Simulation summary

Crystal	Symmetry	System	Method	Remark	Result
Sn₄Si₄C₅Ge₃	P1	neutral Si monovacancy (site 1 of 4), 32-atom cell, from the pure elements	optB88-vdW	doubtful: it includes the strain energy of another functional's geometry	E_f -1.37 eV
Ti₂TaMn	P4/mmm	(110) surface plane, 4.2 Å film	HSE	-	workfunction 4.25 eV
Mg₂Pb₂Se₃Te	P1	(010) surface plane, 8.3 Å film	HISS+SOC	-	calculated minimum direct band gap 1.861 eV
dititanium carbide (Ti₂C)	I4₁/amd	P-on-C substitution, 1 in 8	MGGAC	-	DOS within ~0.4 eV of E_F 0.567 states/eV per atom
HfTaB₄	P6/mmm	(112̄0) surface plane, 9.3 Å film	rMS-RPBEl	-	DOS within ~0.2 eV of E_F 0.151 states/eV per atom
Ta₂W₂O₁₁	R3̄m	nanosheet, 2 layers	GGA-PBEsol	-	IP 8.86 eV
Ba6Ga5N	R-3c	-	HLE17	-	DOS within ~0.4 eV of E_F 0.484 states/eV per atom
HfNbCN	P3m1	(112̄0) surface plane, 7.8 Å film	MS1	-	DOS within ~0.2 eV of E_F 0.485 states/eV per atom
Fe3Co2	P4/mmm	(101) surface, 11.0 Å film	GAM	-	DOS within ~0.2 eV of E_F 0.647 states/eV per atom; spin polarization around the Fermi energy -58.50 %; maximum spin magnetic moment on a single atom 3.077 Bohr magnetons
SrAgAl₆	P4/mmm	-	r²SCAN	-	formation energy from the elements -0.18 eV per atom
CaNiO₃	R3̄c	(112̄0) surface plane, 5.3 Å film	r²SCAN	-	E_vac − E_CBM 5.80 eV
potassium tetrafluorobromate (KBrF₄)	I4/mcm	Ba-on-K substitution, 1 in 4	r²SCAN	-	lattice parameter a 6.210 Å; lattice parameter c 11.22 Å; doped-site bond distance d_avg, averaged over the 8 nearest neighbours 2.680 Å; relative change in volume per atom 2.855 %
MgAuZn₂	I4/mmm	Al-on-Zn substitution, 1 in 16	GGA-PBEsol	-	DOS within ~0.4 eV of E_F 0.255 states/eV per atom
LuFe₄Ge₂	P4₂/mnm	-	WC	-	net spin moment 0.55 μB/atom
VPd	Pnma	(100) surface, 13.8 Å film	HSE	-	DOS within ~0.2 eV of E_F 0.491 states/eV per atom; spin polarization around the Fermi energy -4.04 %; maximum spin magnetic moment on a single atom 2.542 Bohr magnetons
SrCaIn₂Al₂Te₄Se₄	P2	-	GGA-PBEsol	-	formation energy from the elements -0.90 eV per atom
1T-HfTe2	P-3m1	Pd substituting for Hf, 1 in 9	r2SCAN+rVV10	-	lattice parameter a 3.958 Å; lattice parameter c 6.759 Å; doped-site bond distance d_avg, averaged over the 6 nearest neighbours 2.762 Å; relative change in volume per atom -0.848 %
ScGaAl₂N₄	Pm	-	GGA-PBEsol	-	low-frequency dielectric constant 10.7
In₆Ga₂Bi	C2/m	(010) surface plane, 9.4 Å film	OFR2	doubtful: it includes the strain energy of another functional's geometry	surface energy σ 0.41 J m⁻²
NbW₆Mo₅	Immm	neutral H interstitial, 24-atom cell, from the pure elements	r²SCAN	-	E_f 0.51 eV
In₂Ga₂STe₅	Cm	neutral Te monovacancy (next to 2 In), 30-atom cell, from the pure elements	PET-OMAD-S (machine-learned potential)	-	E_f 0.68 eV
Sc₂Se₂Te	Immm	Bi-on-Te substitution, 1 in 9	HSE	-	calculated widest band gap in the vicinity of the Fermi level 0.716 eV; calculated HOMO-LUMO gap 0.716 eV; net spin magnetic moment per cell 1 Bohr magnetons; maximum spin magnetic moment on a single atom 0.399 Bohr magnetons
BaPbO2	Pmc21	-	HSE06+D3	doubtful: the cell and its end members may not have kept one structure	excess enthalpy over a mechanical mixture of Pbcm PbO and Pbcm BaO -40.11 meV/atom
Mg₂LaPt₂	P4/mmm	neutral Pt-on-La antisite, 30-atom cell	GGA-PBEsol	-	DOS within ~0.4 eV of E_F 0.463 states/eV per atom